Formula  Symmetry  Case  Theory  Remark  Result
monoclinic ZrO2  P21/c  interstitial H, charge -1  r²SCAN  such values missed their lab check  O 1s binding energy shift relative to defect-free bulk in the initial-state approximation (single atom 2.9 Å from the defect centre) -0.13 eV; O 1s binding energy shift relative to defect-free bulk in the initial-state approximation (single atom 3.6 Å from the defect centre) -0.24 eV; O 1s binding energy shift relative to defect-free bulk in the initial-state approximation (single atom 3.9 Å from the defect centre) -0.27 eV; O 1s binding energy shift relative to defect-free bulk in the initial-state approximation (single atom 4.0 Å from the defect centre) -0.27 eV
GaN  P6₃mc  slip by 1/3[-12-10] on (10-10), slip between atomic layers 1.79 Å apart, 3% compression along the plane normal, energies as enthalpies at fixed normal stress  HSE06 on r2SCAN geometries  not checked against measurements  γus (normal relaxation only) 2796 mJ/m²
gas-phase dissociation SiH3(OiPr) → SiH2(OiPr) + H  -  -  CCSD(T)//ωB97X-D3(BJ)  not checked against measurements  0 K bond dissociation energy 3.92 eV
In-Ga-Zn oxide (amorphous, 4:1:1 metal atomic ratio)  -  In atom (neighbours O at 2.06, 2.10, 2.10, 2.12 and 2.25 Å; nearest metal In at 3.05 Å), defect-free, melt-quenched sample 2  r²SCAN  not checked against measurements; a learned potential made the glass  initial-state contribution to the In 1s binding energy shift from the average over In atoms in the defect-free film -0.05 eV
amorphous Si3N4 with 4.3 NH2 and 4.3 NH per nm², carrying the product of N-H* + Mo(NMe2)4 → N-Mo(NMe2)3* + HNMe2  -  reaction Mo(NMe2)3* + H2 → MoH(NMe2)2* + HNMe2, 10 Pa gas pressure, 1.16 nm² cell  transition-state theory on HSE06-D3(BJ)//r2SCAN+rVV10  not checked against measurements; a structure isn't fully relaxed; its edge-sharing tetrahedra may be unusually reactive; one patch of a glass that a learned potential made; the reference surface relaxed to a lower form; the slab has a lower form  log10 of the site-normalised net rate (s⁻¹) at 150 °C, parallel reactions not considered -10.1; log10 of the site-normalised net rate (s⁻¹) at 250 °C, parallel reactions not considered -7.7; log10 of the site-normalised net rate (s⁻¹) at 350 °C, parallel reactions not considered -6.1; log10 of the site-normalised net rate (s⁻¹) at 450 °C, parallel reactions not considered -4.9
a-SiO₂ with an OH site density of 4.1 sites/nm²  -  reaction O-H* + Hf(MeCp)2Me(OMe) → O-Hf(MeCp)2Me* + MeOH (Hf(MeCp)2Me(OMe) = methoxo(methyl)bis(methylcyclopentadienyl)hafnium) at a full inhibitor layer of butylphosphonic acid (bound by BuPO3H2 + OH* → PC4H10O3* + H2O; 3.4 per nm²), surface cell area 1.45 nm²  optB88-vdW//r2SCAN+rVV10  not checked against measurements; a spectator ligand has slipped on or left its metal; one patch of a glass that a learned potential made; the slab has a lower form  energy of the adsorbed products relative to the separated reactants 1.98 eV
the reaction cyclo[CH(SiCl2)CHCHCHCH]* → cyclo[CH(SiCl)CHCHCHCH]* + Cl* on Ni-terminated δ-Ni2Si(100) (axes b < a < c)  -  -  RPBE//rev-vdW-DF2  -  energy barrier for the surface reaction from the adsorbed initial state 0.30 eV
gas-phase dissociative ionization e⁻ + IrCp(CO)2 → Ir(CO)2⁺ + Cp + 2 e⁻  -  -  PBE0-D3(BJ)//ωB97X-D3(BJ)  not checked against measurements; a ground state's spin is unsure  Eth (thermochemical, 0 K) 12.58 eV
the Ti vacancy on Si-terminated C49 TiSi2(021)  -  ideal cut  RPBE + transition-state theory with r2SCAN vibrations  the same calculation in r2SCAN missed its lab check on pure metals' adatoms; its lowest form is Si vacancy plus Ti vacancy plus Si adatom; a lower path may exist; another, rearranged cut of this plane is lower; this ideal face wouldn't be stable in equilibrium; an unusually large prefactor, for which the harmonic approximation is untested  base-10 logarithm of the defect diffusion coefficient (cm²/s) parallel to [100] at 300 °C -20.7; log10 of the mass-transfer surface diffusivity δs·Ds in cm^3/s along [100] at 100 °C, stoichiometric composition -48.0; log10 of the mass-transfer surface diffusivity δs·Ds in cm^3/s along [100] at 300 °C, stoichiometric composition -33.9; log10 of the mass-transfer surface diffusivity δs·Ds in cm^3/s along [100] at 400 °C, stoichiometric composition -30.0
NH₂⁻ formation from Ti(NH₂)₄ by gas-phase DEA with loss of neutral Ti(NH₂)₃  -  -  CCSD(T)//ωB97X-D3(BJ)  not checked against measurements  Eth (thermochemical, 0 K) 3.07 eV
gas-phase DEA reaction GaH₂(NH₂) + e⁻ → GaH(NH₂) + H⁻  -  -  CCSD(T)//ωB97X-D3(BJ)  not checked against measurements  Eth (thermochemical, 0 K) 2.78 eV
tungstenite (WS₂)  P6₃/mmc  nearest-neighbor Cl_{S}–v_{S} pair, 2H polytype, at the measured lattice, charge -1, atom: W with 4 S at 2.37 to 2.39 Å and 1 Cl at 2.43 Å, 2.4 Å from the defect  PBEsol ΔSCF on r2SCAN geometries  such values missed their lab check, which had only other elements  W 4f XPS chemical shift relative to the defect-free host -1.01 eV
isolated neutral Rh–Sb atom pair  -  lowest-energy state found, with respect to the isolated atoms  scalar-relativistic PBE0  not checked against measurements  two-body interaction energy at 0.35 Å separation 8780.5 eV; two-body interaction energy at 0.4 Å separation 6051.5 eV; two-body interaction energy at 0.45 Å separation 4368.4 eV; two-body interaction energy at 0.5 Å separation 3251.5 eV; two-body interaction energy at 0.6 Å separation 1854.9 eV; two-body interaction energy at 0.7 Å separation 1063.0 eV
MgF(g) + e⁻ → Mg(g) + F⁻(g)  -  -  r2SCAN-D4//ωB97X-D3(BJ)  not checked against measurements  Eth (thermochemical, 0 K) 1.43 eV
SiCl₃N(CH₃)₂* → N(CH₃)₂* + SiCl₃* on Si-terminated tetragonal WSi₂(112)  -  -  rev-vdW-DF2  this method missed its lab check; only an estimate, as no saddle converged  energy barrier for the surface reaction from the adsorbed initial state 1.24 eV; transition-state energy relative to the gas-phase reactant 0.27 eV
alpha-Al₂O₃  R3̄c  N_{O} defect, charge state q = 0, spin S = 1/2  HSE  -  on-site spring constant k_min of nitrogen in the most compliant direction 10.7 eV/Å²; on-site force constant of N along the intermediate principal axis 19.2 eV/Å²; N self-force constant along the stiffest principal axis 25.6 eV/Å²
Mg/Hf co-substituted wurtzite AlN with cation-site fractions of 8.33% Mg and 8.33% Hf  -  single-domain (0001) epitaxial film, 0% biaxial strain, alloy modeled by one Al₄₀Mg₄Hf₄N₄₈ SQS  GGA-PBEsol  the same calculation in r2SCAN+rVV10 missed its lab check  d33,f along the film normal 7.17 pm/V
B-Ta2O5  C2/c  interstitial As  HSE  this charge state isn't settled  As–O nearest-neighbour bond length for charge -2 2.02 Å
InMe3 adsorbed on Si(100)-(2×1), with one Cl on each dimer atom  -  coverage 0.85 per nm², reacted: split into InC2H6Cl (with Cl from the surface, unbound) and CH3 (on Si), 1 In-C bond opened  HSE06-D3//r2SCAN+rVV10  not checked against measurements; other products may be lower  reactive adsorption energy E_ads vs. gas-phase adsorbate (more negative = stronger binding) -1.43 eV
substrate-free TiO₂ film (tetragonal rutile, P42/mnm) with (110) orientation and 4 layers of cations  -  2×1 cell, with 2 × (O replaced by 2 F) on each face per 38 Å² cell  r2SCAN+rVV10  the same calculation in HSE06 missed its lab check; the k-mesh can miss a band edge  mean bulk-based ionization potential (IP) of the top and bottom surfaces 8.84 eV
Y-Ta co-doped Pbcn HfO₂ (3.12 cat.% Y, 3.12 cat.% Ta)  -  unstressed, disorder represented by a single Hf₃₀YTaO₆₄ quasirandom cell  GGA-PBEsol  not checked against measurements  smallest pseudocubic lattice constant 4.912 Å; second-longest pseudocubic lattice parameter 5.204 Å; longest cell edge in the pseudocubic setting 5.718 Å
atomic O adsorbed on Ru(0001) precovered with 1.3 dmpd per nm²  -  1.59 nm² cell, dmpd: 2,4-dimethylpentadienyl  r2SCAN+rVV10//rev-vdW-DF2  the same calculation in rev-vdW-DF2 missed its lab check on clean surfaces  formation energy (reference species: H₂O(g), H₂(g)) -0.67 eV
wurtzite AlN  P63mc  Mo on Al's site, charge +1, 2 unpaired electrons  GGA-PBEsol  -  on-site spring constant k_min of molybdenum in the most compliant direction 14.4 eV/Å²; on-site force constant of Mo along the intermediate principal axis 30.1 eV/Å²; Mo self-force constant along the stiffest principal axis 30.1 eV/Å²
a Si dangling bond (backed by two O and one Si) near the interface of SiO2 on Si(001) (model 2)  -  0.9 Å into the amorphous SiO2 from interface 1, total charge 0, reaction: Si• + H2 → Si-H + H  HSE  one path at one site in one model; an end point may not be fully relaxed; this method missed its lab check  ETS − EIS 0.87 eV; reverse reaction barrier 0.06 eV; total-energy change from initial to final state 0.81 eV
the reaction SiH4* → SiH3* + H* on Mo(110) precovered with 8.9 Cl per nm²  -  1.12 nm² cell  harmonic transition-state theory on rev-vdW-DF2  this method missed its lab check on clean surfaces' barriers; an adsorbed state may be short-lived; it may split as it lands; the layer rearranges into a higher form than its reference, and a lower one may exist; the barrier may be far too high, as the top wasn't joined to the reactant; getting through the layer probably has a higher barrier; no saddle, as the path falls straight to the products  log₁₀ of the forward rate constant kf (s⁻¹) at 200 °C 6.6; log₁₀ of the forward rate constant kf (s⁻¹) at 300 °C 7.2; log₁₀ of the forward rate constant kf (s⁻¹) at 400 °C 7.6
layer of adsorbed SiH on the Si-terminated IrSi(011) slab (axes labelled so that b < a < c)  -  supercell area of 1.57 nm²  rev-vdW-DF2  at best metastable in rev-vdW-DF2; lies above a mixture of thinner and denser layers in rev-vdW-DF2  work function at an adsorbate density of 11.4 nm⁻² 4.40 eV; mean Bader charge per adsorbate at 11.4 per nm² 0.28 e
In-Ga-Zn oxide (amorphous, 5:1:3 metal atomic ratio)  -  O atom (bonded to 3 In; 3.06 Å from the defect) at an O vacancy (charge 0; the missing O was bonded to 3 In; nearest metals In at 2.0 Å, Zn at 2.2 Å, In at 2.4 Å, In at 2.5 Å and In at 2.9 Å)  r²SCAN  not checked against measurements; a learned potential made the glass; the structure isn't a minimum in HSE06; it may ionize in a larger cell; with the core hole its sign may differ  initial-state contribution to the O 1s binding energy shift from the average over O atoms in the defect-free film 0.23 eV; initial-state O 1s core-level shift (CLS) from the same atom's binding energy in the pristine structure 0.25 eV
amorphous In-Ga-Zn oxide (In:Ga:Zn = 5:1:6)  -  Zn atom (bonded to 4 O at 1.90 to 1.99 Å), defect-free, quenched sample 2  r2SCAN with semicore states  such values missed their lab check; a learned potential made the glass  C_Q (e²qQ/h) of ⁶⁷Zn -15.5 MHz
C  Fd3̄m  stretched equally in all directions within (111), thickness unconstrained  r²SCAN  -  relative volume change at 24% biaxial strain 51.4 %; relative volume change at 26% biaxial strain 56.2 %
low-density a-InGaZnO₄ model with ρ = 5.24 g·cm⁻³  -  O atom (bonded to 1 In and 2 Zn; 2.68 Å from the defect) at an O vacancy holding two H (charge 0; as two H on metals; the missing O was bonded to 1 In, 1 Ga and 1 Zn; nearest metals Ga at 1.7 Å, Zn at 1.8 Å, In at 2.7 Å, Zn at 2.8 Å and In at 3.5 Å)  LAK on r2SCAN geometries  such values missed their lab check; a learned potential made the glass  ¹⁷O QCC (C_Q) 4.54 MHz
La,H-codoped t-ZrO₂ (P42/nmc) with 6.25% La on the cation sublattice and 3.12% H on the anion sublattice  -  unstressed, disorder represented by a single Zr₃₀La₂O₆₂H₂ quasirandom cell  r2SCAN+rVV10  this method missed its lab check  average low-frequency dielectric constant at constant strain 50.1; smallest eigenvalue of the static εr tensor at zero strain change 20.6; middle principal static relative permittivity at fixed strain 61.0; highest principal component of the static clamped-strain permittivity 68.6
hydroxylated wurtzite ZnO(0001), with 5.6 bridging OH per nm²  -  band of the bend of OH bonded to Mo and Zn (the higher in wavenumber of 2 such; one mode per cell) at the reacting site after the step O-H* + MoO2Cl2 → O-MoO2Cl* + HCl, 1.1 nm² cell  rev-vdW-DF2  such values missed their lab check in r2SCAN+rVV10; the slab has an unscreened polarization field; the product may have lower forms  harmonic wavenumber 879 cm^-1